Calculated properties

According to HSE06, Al on Zr's site next to Cl on O's site in monoclinic ZrO2 in P21/c (charge -1, spin 1/2, on the O site with 3 Zr at a mean 2.09 Å, about C1 symmetry, nucleus: Zr with 6 O at 2.11 to 2.29 Å and 1 Cl at 2.52 Å, with the most spin) (remark: hardly checked against measurements for such a metal; the orbital term is left out, and may be large; the isotropic part lacks core polarization) has a ⁹¹Zr anisotropic hyperfine coupling constant b (A∥ = a + 2b) of -11.1 MHz. According to HSE06, Al on Hf's site next to Ta on Hf's site in HfZrO4 in Pc (polar orthorhombic phase, Hf and Zr in alternate (001) planes, charge +1, spin 1/2, about C1 symmetry, nucleus: Zr with 7 O at 2.01 to 2.37 Å, 2.37 Å from the atom with the most spin) (remark: the isotropic part lacks core polarization) has a ⁹¹Zr anisotropic hyperfine coupling constant b (A∥ = a + 2b) of -0.47 MHz.